{"compound": "CoTeBr", "space_group": "C2/m", "method": "hybrid DFT (HSE06)", "calculated band-gap energy [eV]": 1.3}
{"compound": "Zr5Se8", "space_group": "R-3m", "method": "DFT (PBEsol)", "electronic DOS in a window of about ±0.4 eV centered on the Fermi energy [states/eV per atom]": 0.416}
{"compound": "Pd5AuCu2", "space_group": "I4/mmm", "system": "neutral C interstitial, 32-atom cell", "method": "DFT (r2SCAN)", "electronic DOS in a window of about ±0.4 eV centered on the Fermi energy [states/eV per atom]": 0.706}
{"compound": "ZrPt2S2Te4", "space_group": "P3m1", "system": "I substituting for S (site 2 of 2), 1 in 8", "method": "OFR2", "electronic DOS in a window of about ±0.4 eV centered on the Fermi energy [states/eV per atom]": 0.396}
{"compound": "ruthenium dinitride (RuN2)", "space_group": "Pnnm", "system": "Zn_Ru, 1 in 8", "method": "hybrid DFT (HSE06)", "remark": "doubtful: it includes the strain energy of another functional's geometry", "energy of substitution [eV]": 0.5}
{"compound": "Sr3PdSn3Bi2", "system": "(10-10) film, about 14 Å thick (on the ordered crystal's own axes), with Ba for the outermost Sr", "method": "WC", "electronic DOS in a window of about ±0.2 eV centered on the Fermi energy [states/eV per atom]": 0.357}
{"compound": "HfTa4Si3", "space_group": "I4/mcm", "system": "(100) surface, 10.0 Å film", "method": "DFT (PBEsol)", "surface energy [J m⁻²]": 2.7}
{"compound": "La4RuCu2Au", "space_group": "Pmm2", "method": "DFT (r2SCAN)", "ΔHf [eV per atom]": -0.4}
{"compound": "CaSb7Te6", "space_group": "Cm", "system": "middle pair", "method": "DFT (r2SCAN)", "calculated energy gap between occupied and unoccupied states [eV]": 0.000}
{"compound": "ScNi4Au", "space_group": "F-43m", "system": "Au_Ni⁰, 24-atom cell, from the pure elements", "method": "SevenNet-0 (machine-learned potential)", "defect formation energy [eV]": 0.2}
{"compound": "Au5In3", "space_group": "Cmcm", "system": "H_i⁰, 32-atom cell, Au-rich", "method": "DFT (r2SCAN)", "defect formation energy [eV]": 0.6}
{"compound": "ordered Cs0.4Li0.6At", "space_group": "C2/m", "system": "(010) facet, 9.6 Å film", "method": "DFT (r2SCAN)", "surface energy [J m⁻²]": 0.1}
{"compound": "LaRhPdSbAs", "space_group": "P4/nmm", "system": "neutral Rh vacancy, 30-atom cell", "method": "r²SCAN+SOC", "electronic DOS in a window of about ±0.4 eV centered on the Fermi energy [states/eV per atom]": 0.415}
{"compound": "Hf2Pd3In", "space_group": "P-3m1", "method": "DFT (r2SCAN)", "electronic DOS in a window of about ±0.4 eV centered on the Fermi energy [states/eV per atom]": 0.572}
{"compound": "elpasolite Cs2NaYbCl6", "system": "Br_Cl, 1 in 24", "method": "DFT (LDA)", "electronic DOS in a window of about ±0.4 eV centered on the Fermi energy [states/eV per atom]": 1.777}
{"compound": "Ag2Au6Sn", "space_group": "Immm", "method": "hybrid DFT (HSE06)", "volume per atom [Å3/atom]": 18}
{"compound": "Ru3Rh", "space_group": "P-6m2", "method": "MACE-MPA-0 (machine-learned potential)", "VRH shear modulus G [GPa]": 193.2, "Hill Young's modulus EH [GPa]": 487.3, "C11 [GPa]": 643.1, "C12 [GPa]": 208.6, "C13 [GPa]": 192.0, "C33 [GPa]": 593.1}
{"compound": "IrNi2Sb6", "space_group": "P-31m", "system": "Pt substituting for Ni, 1 in 6", "method": "HISS", "electronic DOS in a window of about ±0.4 eV centered on the Fermi energy [states/eV per atom]": 0.227}
{"compound": "EuAu2Ge2", "space_group": "I4/mmm", "system": "(100) facet, 8.8 Å film", "method": "DFT (PBEsol)", "remark": "doubtful", "electronic DOS in a window of about ±0.2 eV centered on the Fermi energy [states/eV per atom]": 1.219}
{"compound": "W3MoS6Te2", "space_group": "P3m1", "system": "Vac_S⁰ (site 2 of 6), 36-atom cell, from the pure elements", "method": "rVV10", "defect formation energy [eV]": 3.6}
{"compound": "orthorhombic lanthanum manganite", "system": "Mn_La⁰, 40-atom cell, from the pure elements", "method": "DFT (PBEsol)", "remark": "doubtful", "defect formation energy [eV]": 5.9}
{"compound": "pseudobrookite-type iron dititanate", "method": "HISS", "calculated band-gap energy [eV]": 3.0}
{"compound": "TiAl3", "space_group": "I4/mmm", "system": "Re substituting for Ti (site 1 of 2), 12.5% Re", "method": "DFT (r2SCAN)", "unit cell dimension a [Å]": 3.842, "cell parameter along the c axis [Å]": 33.37, "mean distance between the dopant and its 12 nearest neighbours [Å]": 2.771, "relative change in mean atomic volume [%]": -1.128}
{"compound": "In3Ga2Al3As8", "space_group": "P222", "system": "Cd_In (site 2 of 3), 1 in 6", "method": "DFT (r2SCAN)", "calculated largest Eg near the Fermi energy [eV]": 0.936, "calculated energy gap between occupied and unoccupied states [eV]": 0.000}